Compound & Case & Method & Remark & Result \\
\hline
pristine Ru(0001) & reaction Ru(EtCp)2 → C14H17Ru* + H* (by C-H scission; Ru(EtCp)2 = bis(ethylcyclopentadienyl)ruthenium) at a full inhibitor layer of pivalic acid (bound by tBuCOOH → C5H9O2* + ½ H2; 3.8 per nm²), less one molecule per cell,, simulation cell cross-section 1.57 nm² & rev-vdW-DF2//r²SCAN+rVV10 & not checked against measurements; a higher saddle may lie on the way; an unconfirmed saddle; the inhibitors move aside, over an unknown barrier & ΔE‡ relative to the separated reactants 0.56 eV; reaction barrier from the adsorbed state 1.07 eV; E$_{TS}$(inhibited) − E$_{TS}$(uninhibited), each at its best site 2.39 eV \\
TiN(100) (clean surface) & reaction WF6 → WF5* + F* at a full inhibitor layer of butanethiol (bound by BuSH → C4H9S* + ½ H2; 5.6 per nm²), simulation cell cross-section 1.78 nm² & optB88-vdW//r²SCAN+rVV10 & not checked against measurements; an unconfirmed saddle; other bonds change too; the inhibitors move aside, over an unknown barrier; the reference layer relaxed to a lower form & ΔE‡ relative to the separated reactants 1.41 eV; E$_{TS}$(inhibited) − E$_{TS}$(uninhibited), each at its best site 4.06 eV \\